Compound & System & Theory & Remark & Result \\
\hline
hydroxylated (001) surface of monoclinic ZrO$_2$ with 7.5 bridging OH groups per nm² & adsorbed product of the step O-H* + AlMe2(OiPr) → O-AlMe(OiPr)* + CH4, coverage 0.93 per nm² & r²SCAN on r²SCAN+rVV10 geometries & the product may have lower forms & change in the vacuum energy level from the adsorbate-free to the adsorbate-covered surface -0.06 eV \\
alpha-gallium nitride & defect pair of calcium substituting for gallium and a gallium monovacancy (CaGa–VGa), net spin 0 μB at charge 0 and 1 μB at charge -1 & HISS & a lower electronic state was found; such values missed their lab check & PL FWHM (0 K, electron capture, initial charge 0) 0.53 eV; emission linewidth at 0 K for hole capture by the -1 charge state 0.52 eV \\
amorphous SiO$_2$ with a surface OH density of 4.1 nm⁻² & reaction (O)2Al(OiPr)* + H2O → (O)2Al(OH)* + iPrOH (co-reactant's ligand exchange; following O-H* + AlMe2(OiPr) → O-AlMe(OiPr)* + CH4 and then O-H* + O-AlMe(OiPr)* → (O)2Al(OiPr)* + CH4; the grafted Al is bonded to two O, one OH and one Si of the surface), 1.45 nm² cell & r²SCAN+rVV10 & one patch of a glass that a learned potential made; charges from the smooth valence density & QTAIM charge on the reacting Al atom at the transition state 2.49 e; QTAIM charge on the reacting H atom at the transition state 0.64 e \\
polar orthorhombic (Pca21) HfO2 with Sr on 3.12% of the cation sites and W on 3.12% of the cation sites & stress-free, one quasi-random Hf30SrWO64 cell, uniform polarization reversal through the tetragonal structure & DFT-LDA & not checked against measurements; probably an upper bound; the tetragonal structure is distorted & polarization switching barrier 66.4 meV per formula unit \\